First-principles data

compound  symmetry  case  method  remark  smallest-magnitude principal value of the ²⁹Si hyperfine tensor [MHz]  middle principal silicon-29 HFC value by magnitude [MHz]  largest-magnitude principal value of the ²⁹Si hyperfine tensor [MHz]
3C-silicon carbide  F-43m, no. 216  Rh at the Si position, 3C polytype, charge 0, spin 1/2, about C3v symmetry, nucleus: Si with 4 C at 1.86 to 1.89 Å, 3.1 Å from the atom with the most spin, mean of 3 alike  DFT-HSE06  the isotropic part lacks core polarization  12.7  13.5  14.2
silicon-I  -  Bi at a substitutional site next to Te at a substitutional site, charge 0, spin 1/2, about C3v symmetry, nucleus: Si with 4 Si at 2.35 to 2.36 Å, 3.87 Å from the atom with the most spin, mean of 3 alike  DFT-HSE06  probably depends on the cell's size; the isotropic part lacks core polarization  -6.93  -7.05  -9.46
C  Fd-3m  Mg on C's site next to Si on C's site, charge +1, spin 1/2, about Cs symmetry, nucleus: Si with 3 C at 1.82 Å and 1 Mg at 2.23 Å, part of the defect, 2.38 Å from the atom with the most spin  DFT-HSE06  probably depends on the cell's size; the isotropic part lacks core polarization  45.0  45.4  51.8
β-silicon nitride  P63/m, no. 176  Ge at the Si position next to Hf at the Si position, charge -1, spin 1/2, about C1 symmetry, nucleus: Si with 4 N at 1.65 to 1.75 Å, 3.06 Å from the atom with the most spin  DFT-HSE06  this charge is never the stable one; the isotropic part lacks core polarization  -58.0  -58.3  -67.0
hafnium silicate  I41/amd, no. 141  N at the O position next to P at the Si position, charge -1, spin 1/2, about C1 symmetry, nucleus: Si with 4 O at 1.61 to 1.63 Å, 3.65 Å from the atom with the most spin  DFT-HSE06  this charge is never the stable one; the isotropic part lacks core polarization  -0.08  0.66  -2.70